Simulation summary

Y2RuSi2 [C2/m] by r²SCAN -> DOS(E_F) 0.51 per eV per atom